Ti3Ta3Al2C4 (space group P3m1, No. 156)
functional: r²SCAN+D3(BJ)-ATM
density of states within about 0.4 eV of the Fermi level: 0.329 states/eV per atom

ThGeSe (space group I4/mmm), neutral Se vacancy, 30-atom cell
functional: r2SCAN
remark: doubtful
density of states within about 0.4 eV of the Fermi level: 0.260 states/eV per atom

InGa3Al2As4N2 (space group Cm, No. 8)
functional: PBE
density of states within about 0.4 eV of the Fermi level: 0.070 states/eV per atom
energy of mixing from InGa3Al2N6 and InGa3Al2As6 in the Cm structure: 176.6 meV/atom

Hf3As2S3 (space group P-62m, No. 189), V_S[0], 24-atom cell
functional: optB88-vdW
remark: doubtful: the average over energy may be far from the value at the Fermi level itself, and can even change the other way
density of states within about 0.4 eV of the Fermi level: 0.227 states/eV per atom

NbW2Mo (space group P2/m), under +1% of biaxial strain in the (001) plane (on the ordered crystal's own axes)
functional: PBEsol
density of states within about 0.4 eV of the Fermi level: 0.452 states/eV per atom

Si2CGe (space group Pmm2, No. 25), P_Si (next to 2 C), 1 in 16
functional: GFN1-xTB (tight binding)
density of states within about 0.4 eV of the Fermi level: 0.153 states/eV per atom

Ba2TiNbO6 (space group P4/mmm), Sn substituting for Ti, 1 in 4
functional: PBE
density of states within about 0.4 eV of the Fermi level: 0.227 states/eV per atom

BaCuP (space group P6_3/mmc, No. 194), Zn_Cu, 12.5% Zn
functional: PBE
density of states within about 0.4 eV of the Fermi level: 0.270 states/eV per atom

Bi2Pd (space group I4/mmm), neutral Bi-on-Pd antisite, 27-atom cell
functional: LDA
density of states within about 0.4 eV of the Fermi level: 0.429 states/eV per atom

CuIn2O4 (space group I4_1/amd, No. 141), Co_In, 1 in 8
functional: PBEsol
density of states within about 0.4 eV of the Fermi level: 0.544 states/eV per atom
spin polarisation near the Fermi level: -65.50 %
net spin moment of the cell: 4 μB
largest spin moment on one atom: 0.634 μB

AuCuSn2 (space group R3, No. 146)
functional: PBEsol
density of states within about 0.4 eV of the Fermi level: 0.339 states/eV per atom

ThGa2 (space group P6/mmm, No. 191), Y_Th, 1 in 8
functional: r2SCAN
remark: doubtful
density of states within about 0.4 eV of the Fermi level: 0.261 states/eV per atom